Crystal & Space group & System & Method & Remark & Energy of substitution [eV] \\
\hline
trigonal Hf1 Se3 Te1 Ti1 & P3m1 & Bi-for-Te substitution (BiTe), 1/4 substitution & r²SCAN+D3(BJ) & - & 1.45 \\
rhombohedral C1 In1 Zr2 & R$\bar{3}$m & Mg-for-In substitution (MgIn), 1/7 substitution & PET-MAD-S 1.6 (machine-learned potential) & - & 0.90 \\
Heusler Co2MnGa & Fm-3m & W substituting for Ga, 1 in 8 & r²SCAN & - & 0.22 \\
Hf2CSe & R3m & Sn substituting for Hf (site 1 of 2), 1 in 14 & r²SCAN+SOC & doubtful: it includes the strain energy of another functional's geometry & 5.29 \\
Ga8Se5S3 & P3m1 & Sn substituting for Ga (site 2 of 8), 1 in 24 & r²SCAN+D3(BJ) & - & 1.84 \\
tetragonal Ca1 Ga6 Ni1 & P4/mmm & Al-for-Ga substitution (AlGa) (9-fold site), 1/24 substitution & DFT-LDA & doubtful: it includes the strain energy of another functional's geometry & -0.17 \\
monoclinic Ba2 Si1 Te4 & P2$_{1}$/m & La-for-Ba substitution (LaBa) (site 2 of 2), 1/8 substitution & vdW-DF & doubtful: it includes the strain energy of another functional's geometry & 1.30 \\
NaY2AgSe4 & P2/m & Mg substituting for Ag, 1 in 4 & HSE & doubtful: it includes the strain energy of another functional's geometry & -0.68 \\